Calculated properties

crystal	space group	case	functional	remark	result
tetragonal Ti₂CN	I4₁/amd, no. 141	point defect Pd_C, ordered alloy	DFT (r2SCAN)	not checked against measurements	Pd impurity formation energy, referenced to bulk Pd and diamond 4.93 eV
tetragonal Nb₄N₃	I4/mmm, no. 139	point defect Bᵢ, minimum-energy position, 6 Nb around B, α-B (rhombohedral) as the B source	r2SCAN+rVV10 on rescaled r2SCAN geometries	not checked against measurements	E_sol (no ZPE) -0.75 eV
hexagonal Ta₅N₆	P6₃/mcm, no. 193	point defect Zr_Ta, energetically preferred site among the inequivalent ones	RPBE on r2SCAN geometries	not checked against measurements	Zr impurity formation energy, referenced to bulk Zr and bulk Ta -1.66 eV
TiSi2	Cmcm	Co on Ti's site, rich limits set by the pure elements or spontaneous vacancies, ignoring other compounds	PBEsol on r2SCAN geometries	not checked against measurements	Co impurity formation energy in the Ti-rich limit, referenced to bulk Co 2.37 eV; Co impurity formation energy in the Si-rich limit, referenced to bulk Co 0.35 eV
orthorhombic TiSi	Pnma, no. 62	point defect Ptᵢ	DFT (r2SCAN)	not checked against measurements; it pushes an atom of Si off its site	solution energy of Pt relative to bulk Pt 2.93 eV
tetragonal TiTaN₂	I4₁/amd, no. 141	point defect Nb_Ti, ordered alloy	PBEsol on r2SCAN geometries	not checked against measurements	Nb impurity formation energy, referenced to bulk Nb and bulk Ti 1.95 eV
cubic TiN	Fm-3m, no. 225	point defect Rhᵢ	PBEsol on r2SCAN geometries	not checked against measurements	solution energy of Rh relative to bulk Rh 9.55 eV
Ni3Si	Pm-3m	Ga on Si's site	PBEsol on r2SCAN geometries	not checked against measurements	Ga impurity formation energy, referenced to bulk Ga and bulk Si 0.77 eV
excess Rh atom in non-crystalline MgSiO₃	-	-1 charge state, Fermi level at the middle of the gap, averaged over supercells using the most stable site in each	DFT (r2SCAN)	not checked against measurements; a learned potential made the glass	solution energy relative to bulk Rh 3.72 eV; solution energy relative to a free Rh atom -1.69 eV
trigonal W₂C	P-31m, no. 162	point defect In_W	RPBE on r2SCAN geometries	not checked against measurements	In impurity formation energy, referenced to bulk In and bulk W 2.89 eV
orthorhombic Ni₂Si	Pnma, no. 62	point defect Os_Ni, most stable of the symmetry-inequivalent sites, chemical-potential limits from the pure elements or the onset of spontaneous vacancies, other compounds neglected	DFT (r2SCAN)	not checked against measurements	Os impurity formation energy in the Ni-rich limit, referenced to bulk Os 0.70 eV; Os impurity formation energy in the Si-rich limit, referenced to bulk Os -0.09 eV
cubic HfN	Fm-3m, no. 225	point defect Os_Hf	PBEsol on r2SCAN geometries	not checked against measurements	Os impurity formation energy, referenced to bulk Os and bulk Hf 6.07 eV
amorphous GeSe	-	one H2 molecule, at one cell's lowest site, centred 2.78 Å from the nearest atom of the undisturbed glass, closest contact H to Se 2.73 Å	rev-vdW-DF2 on r2SCAN+rVV10 geometries	not checked against measurements; a learned potential made the glass	solution energy (relative to the free gas, negative if bound) 0.04 eV
excess Ir atom in non-crystalline Al₂SiO₅	-	+2 charge state, Fermi level at the middle of the gap, averaged over supercells using the most stable site in each	r2SCAN+rVV10 on r2SCAN geometries	not checked against measurements; a learned potential made the glass	solution energy relative to bulk Ir 5.25 eV; solution energy relative to a free Ir atom -2.33 eV
tetragonal WSi₂	I4/mmm, no. 139	N bound to the Si vacancy, vacancy creation plus N insertion beside 1 Si and 4 W, NH₃ dissociating to supply N and give off H₂, removed Si at the pure element's chemical potential	RPBE on rescaled r2SCAN geometries	not checked against measurements; vacancy energies converge slowly with the cell's size in this crystal	E_sol (no ZPE) 4.36 eV; energy of solution corrected for zero-point vibrations using r2SCAN frequencies 3.94 eV
hexagonal Ta₂AlC	P6₃/mmc, no. 194	point defect Zn_Ta	RPBE on r2SCAN geometries	not checked against measurements	Zn impurity formation energy, referenced to bulk Zn and bulk Ta 2.61 eV
cubic Mo₃Al	Pm-3n, no. 223	point defect Ga_Al	PBEsol on r2SCAN geometries	not checked against measurements	Ga impurity formation energy, referenced to bulk Ga and bulk Al 0.17 eV
extra Fe atom in organosilicate low-k glass (SiCOH) with one methyl group bonded to each Si	-	-1 charge state, Fermi level at the middle of the gap, averaged over supercells using the most stable site in each	r2SCAN+rVV10 on r2SCAN geometries	not checked against measurements; the glass is a bond-switching model	solution energy relative to bulk Fe 5.29 eV; solution energy relative to a free Fe atom 0.41 eV
La₂Si₂O₇ in the amorphous state	-	one H2O molecule, guest in the most stable position of one cell, its centre 2.14 Å from the nearest atom of the empty glass, nearest guest–host pair H–O at 1.52 Å	r2SCAN+rVV10	not checked against measurements; a learned potential made the glass; bonds of the glass change; for the intact gas, which may also react with the glass; a lower site may be missing	solution energy (relative to the free gas, negative if bound) -0.98 eV; ZPE correction to the solution energy 0.11 eV
cubic RhAl	Pm-3m, no. 221	vanadium dopant on a Rh site, rich limits from the elemental reference phases or the onset of spontaneous vacancy formation, neglecting secondary compound phases	RPBE on r2SCAN geometries	not checked against measurements	V impurity formation energy in the Rh-rich limit, referenced to bulk V 1.76 eV; V impurity formation energy in the Al-rich limit, referenced to bulk V 0.18 eV
WC	P-6m2	Bi on C's site	optB86b-vdW on r2SCAN geometries	not checked against measurements	Bi impurity formation energy, referenced to bulk Bi and diamond 11.44 eV
orthorhombic ZrSi₂	Cmcm, no. 63	point defect Ca_Si, most stable of the symmetry-inequivalent sites, chemical-potential limits from the pure elements or the onset of spontaneous vacancies, other compounds neglected	PBEsol on r2SCAN geometries	not checked against measurements	Ca impurity formation energy in the Zr-rich limit, referenced to bulk Ca 1.12 eV; Ca impurity formation energy in the Si-rich limit, referenced to bulk Ca 2.26 eV
low-k organosilicate glass (SiCOH) with a 1:1 CH3:Si ratio (Si₂₂C₂₂O₃₃H₆₆ supercell)	-	one Kr atom, guest in the most stable position of one cell, its centre 2.41 Å from the nearest atom of the empty glass, nearest guest–host pair Kr–H at 2.82 Å	r2SCAN on r2SCAN+rVV10 geometries	not checked against measurements; the glass is a bond-switching model	solution energy (relative to the free gas, negative if bound) 0.06 eV
hexagonal ZrB₂	P6/mmm, no. 191	point defect Mn_B	DFT (r2SCAN)	not checked against measurements; may not be converged with the cell's size	Mn impurity formation energy, referenced to bulk Mn and bulk B 4.79 eV
cubic Mo₃Si	Pm-3n, no. 223	point defect Hf_Si, rich limits from the elemental reference phases or the onset of spontaneous vacancy formation, neglecting secondary compound phases	optB86b-vdW on r2SCAN geometries	not checked against measurements	Hf impurity formation energy in the Mo-rich limit, referenced to bulk Hf 0.84 eV; Hf impurity formation energy in the Si-rich limit, referenced to bulk Hf 2.06 eV
hexagonal NbSi₂	P6₂22, no. 180	point defect K_Si, rich limits from the elemental reference phases or the onset of spontaneous vacancy formation, neglecting secondary compound phases	DFT (r2SCAN)	not checked against measurements	K impurity formation energy in the Nb-rich limit, referenced to bulk K 5.54 eV; K impurity formation energy in the Si-rich limit, referenced to bulk K 6.34 eV
cubic Pd	Fm-3m, no. 225	P–vacancy complex, relative to the vacancy-free host, P adjacent to 8 Pd, PH₃ as P source and H₂ as by-product	r2SCAN+rVV10 on rescaled r2SCAN geometries	not checked against measurements; run without spin, though r2SCAN would give the crystal moments	E_sol (no ZPE) -1.15 eV; energy of solution corrected for zero-point vibrations using r2SCAN frequencies -1.36 eV
Ti2AlC	P63/mmc	Cl trapped at a vacancy of C, Cl next to 6 Ti, including the vacancy's formation, Cl taken from HCl with release of H2, removed C referred to the pure element	RPBE on rescaled r2SCAN geometries	not checked against measurements	E_sol (no ZPE) 2.96 eV; energy of solution corrected for zero-point vibrations using r2SCAN frequencies 2.99 eV
excess Pt atom in non-crystalline InGaZnO₄	-	+3 charge state, Fermi level at the middle of the gap, averaged over supercells using the most stable site in each	PBEsol on r2SCAN geometries	not checked against measurements; a learned potential made the glass	solution energy relative to bulk Pt 0.67 eV; solution energy relative to a free Pt atom -5.75 eV
interstitially incorporated Mg in H-containing amorphous SiOCN (11% H)	-	+1 charge state, Fermi level at the middle of the gap, averaged over supercells using the most stable site in each	DFT (r2SCAN)	not checked against measurements; the glass is a bond-switching model; charge or spin leaves the guest in some cells; the glass settled further in some cells	solution energy relative to bulk Mg 0.25 eV; solution energy relative to a free Mg atom -1.46 eV
IrSi	Pnma	Pt on Si's site, rich limits set by the pure elements or spontaneous vacancies, ignoring other compounds	optB86b-vdW on r2SCAN geometries	not checked against measurements	Pt impurity formation energy in the Ir-rich limit, referenced to bulk Pt 1.53 eV; Pt impurity formation energy in the Si-rich limit, referenced to bulk Pt 2.83 eV
tetragonal Ru₂Al₃	I4/mmm, no. 139	point defect Ca_Al, energetically preferred site among the inequivalent ones	RPBE on r2SCAN geometries	not checked against measurements	Ca impurity formation energy, referenced to bulk Ca and bulk Al 2.90 eV